* CH3N(CH3)CH2C(CH3)O on Si-terminated NiSi2(111): rev-vdW-DF2 smallest bond length between C of the adsorbate and Si of the surface 2.06 Å, smallest bond length between O of the adsorbate and Si of the surface 1.71 Å, smallest bond length between N of the adsorbate and Si of the surface 2.07 Å, longest C–C bond in the adsorbed species 1.54 Å, carbon–oxygen bond length in the adsorbate 1.45 Å, longest C-N bond length in the adsorbate 1.51 Å
* CH(ads) on the mixed Ni–Si termination of NiSi(010) (unit cell edges b < a < c): rev-vdW-DF2 smallest bond length between C of the adsorbate and Si of the surface 1.84 Å, smallest bond length between C of the adsorbate and Ni of the surface 2.12 Å, carbon–hydrogen bond length in the adsorbate 1.10 Å
* adsorbed cyclo[CCCHCHCH] on the Si-terminated CoSi2(111) surface: rev-vdW-DF2 smallest bond length between C of the adsorbate and Si of the surface 1.87 Å, smallest bond length between C of the adsorbate and Co of the surface 2.05 Å, longest C–C bond in the adsorbed species 1.50 Å, carbon–hydrogen bond length in the adsorbate 1.09 Å
* CH2C(CH)C(CH2)CH2 adsorbed at the Ru/Si-terminated (110) face of CsCl-type RuSi: rev-vdW-DF2 smallest bond length between C of the adsorbate and Si of the surface 1.86 Å, smallest bond length between C of the adsorbate and Ru of the surface 2.22 Å, longest C–C bond in the adsorbed species 1.48 Å
* CH3C(CH3)O adsorbed on Si-terminated C54-TiSi2(111): rev-vdW-DF2 smallest bond length between C of the adsorbate and Si of the surface 2.00 Å, smallest bond length between O of the adsorbate and Si of the surface 1.79 Å, smallest bond length between O of the adsorbate and Ti of the surface 2.21 Å, d_C–C of the adsorbed species 1.52 Å, carbon–oxygen bond length in the adsorbate 1.47 Å
* CHCHCH adspecies on the Si termination of tetragonal MoSi2(112): rev-vdW-DF2 smallest bond length between C of the adsorbate and Si of the surface 1.86 Å, smallest bond length between C of the adsorbate and Mo of the surface 2.33 Å, longest C-H bond length in the adsorbate 1.11 Å, longest C–C bond in the adsorbed species 1.48 Å
* CH2 on Si(100)(2×1) with a single OH and a single H on each dimer, the OH groups aligned on one side of the row, intact molecule, surface coverage 0.85 nm^-2: r2SCAN+rVV10 (remark: at best metastable, as a reacted form is lower in r2SCAN+rVV10; a bond of the surface opens) shortest C_ads–Si_surf bond distance 1.93 Å, largest C-H bond length change upon adsorption 0.017 Å
* CCHCHCHC adsorbed on Si-terminated Mo3Si(110): rev-vdW-DF2 smallest bond length between C of the adsorbate and Si of the surface 1.87 Å, smallest bond length between C of the adsorbate and Mo of the surface 2.12 Å, longest C–C bond in the adsorbed species 1.41 Å, longest C-H bond length in the adsorbate 1.10 Å
* adsorbed CHCHCCCH on the Si-terminated (011) facet of IrSi (axes chosen so that b < a < c): rev-vdW-DF2 smallest bond length between C of the adsorbate and Si of the surface 1.84 Å, smallest bond length between C of the adsorbate and Ir of the surface 2.07 Å, longest C-H bond length in the adsorbate 1.10 Å, longest C–C bond in the adsorbed species 1.43 Å
* CH adsorbed on Co/Si-terminated CoSi(100) precovered with 16.2 Si per nm², 1.17 nm² cell: rev-vdW-DF2 (remark: the surface itself rearranges; the layer rearranges into a lower form than its reference; the layer is metastable) smallest bond length between C of the adsorbate and Si of the surface 1.89 Å, carbon–hydrogen bond length in the adsorbate 1.10 Å
* CH2NH adsorbed on Si-terminated HfSi(210) (axes b < c < a): rev-vdW-DF2 smallest bond length between C of the adsorbate and Si of the surface 1.94 Å, smallest bond length between N of the adsorbate and Hf of the surface 2.23 Å, carbon–hydrogen bond length in the adsorbate 1.11 Å, carbon–nitrogen bond length in the adsorbate 1.48 Å, nitrogen–hydrogen bond length in the adsorbate 1.03 Å
* CH3NCH2 adspecies on the Si termination of tetragonal WSi2(112): rev-vdW-DF2 (remark: the surface itself rearranges) smallest bond length between C of the adsorbate and Si of the surface 1.97 Å, smallest bond length between N of the adsorbate and Si of the surface 1.74 Å, longest C-H bond length in the adsorbate 1.11 Å, longest C-N bond length in the adsorbate 1.47 Å
* CHCHCH on Si-terminated TaSi2(10-12): rev-vdW-DF2 smallest bond length between C of the adsorbate and Si of the surface 1.83 Å, smallest bond length between C of the adsorbate and Ta of the surface 2.40 Å, carbon–hydrogen bond length in the adsorbate 1.10 Å, longest C–C bond in the adsorbed species 1.42 Å
* CH2N(CH2)CHCH on Ni-terminated δ-Ni2Si(100), indexed with b < a < c: rev-vdW-DF2 smallest bond length between C of the adsorbate and Si of the surface 1.89 Å, smallest bond length between C of the adsorbate and Ni of the surface 1.99 Å, d_C–C of the adsorbed species 1.41 Å, longest C-N bond length in the adsorbate 1.45 Å
* CH3CCH on Si-terminated Mo5Si3(110): rev-vdW-DF2 smallest bond length between C of the adsorbate and Si of the surface 1.85 Å, smallest bond length between C of the adsorbate and Mo of the surface 2.44 Å, carbon–hydrogen bond length in the adsorbate 1.10 Å, longest C–C bond in the adsorbed species 1.50 Å
* adsorbed C2H2 on the Si-terminated (011) surface of MnP-type RhSi (axis convention b < a < c): rev-vdW-DF2 smallest bond length between C of the adsorbate and Si of the surface 1.88 Å, smallest bond length between C of the adsorbate and Rh of the surface 2.27 Å, carbon–hydrogen bond length in the adsorbate 1.10 Å, d_C–C of the adsorbed species 1.41 Å